At the TASK level, Zr2TiS4Se2 (space group P3m1) (+2% uniaxial strain along [11-20]) shows a calculated lowest direct bandgap of 0.375 eV.
At the HSE06 level, Sn₂Te₃ (space group P1) shows a calculated lowest direct bandgap of 0.994 eV.
At the PBEsol level, ordered Al₀.₅Ga₁.₅Sn₂O₇ (space group P1) (on the lattice of AlGa3Ge4O14) (remark: doubtful: a control may not isolate what it is meant to, or may not be quite as described) shows a calculated lowest direct bandgap of 1.267 eV.
At the B1WC level, C₂H₅O₃Re (space group P2₁/c) (at 6 GPa) shows a calculated lowest direct bandgap of 4.603 eV.
According to HSE12s, Pb₃O₄ (red lead) (space group Pbam) (-1% biaxial strain in the (001) plane) has a calculated lowest direct bandgap of 2.713 eV and an orientationally averaged effective hole mass (harmonic average) of 0.596 mₑ.
At the r2SCAN+D4 level, C₆FI₂N₃O₆ (space group C2) (at 1 GPa) shows a calculated lowest direct bandgap of 2.113 eV.
According to TM, BaSrAu2S2H2 (space group P4mm) has a calculated lowest direct bandgap of 0.643 eV.
At the HSE06 level, K2SF2Cl4 (space group I4/mmm) (on the lattice of K2SeF2Cl4) shows a calculated lowest direct bandgap of 3.158 eV and an orientationally averaged effective hole mass (harmonic average) of 1.758 mₑ.
According to HSE06, RbSbSeTe (space group R3m) has a calculated lowest direct bandgap of 1.808 eV.
According to revPBE0, LaVSe4 (space group I41/a) has a calculated lowest direct bandgap of 1.922 eV.
At the LDA level, C₂₈H₂₄N₂O₄S₄ (space group P1̄) shows a calculated lowest direct bandgap of 1.363 eV.
According to r²SCAN, SnMgS₂ (space group R3̄m) (at 1.5 GPa) has a calculated lowest direct bandgap of 1.264 eV.
According to DD-r2SCANH, KGeP (space group R3m) has a calculated lowest direct bandgap of 2.000 eV.
According to TASK, Ga₂S₂Te (space group I4₁md) (+1% uniaxial strain along [100]) has a calculated lowest direct bandgap of 3.264 eV.
According to PBE0, Cs₂RbTl₃I₆ (space group C2/m) (-2.4% biaxial strain in the (001) plane) has a calculated lowest direct bandgap of 4.615 eV.
At the HSE06@PBE level, ordered In₀.₂₅Al₀.₇₅N (space group Pm) (+1% biaxial strain in the (001) plane) shows a calculated lowest direct bandgap of 3.279 eV.